* Au<sub>2</sub>AgNaO<sub>2</sub> (space group Cmme, orthorhombic), 1/1 SL: SevenNet-l3i5 (machine-learned potential) bulk modulus B<sub>0</sub> 51 GPa
* CoMnFe<sub>2</sub>B<sub>4</sub> (space group Pm, monoclinic), 1/1 SL: PET-OMat-S (machine-learned potential) bulk modulus B<sub>0</sub> 250 GPa
* Ag<sub>4</sub>ThLa (space group P6/mmm, hexagonal), 1/1 SL: r2SCAN meta-GGA bulk modulus B<sub>0</sub> 69 GPa
* Mg<sub>2</sub>Ca<sub>2</sub>As<sub>2</sub>IBr (space group Pmm2, orthorhombic), 1/1 SL: PET-OMat-S (machine-learned potential) bulk modulus B<sub>0</sub> 23 GPa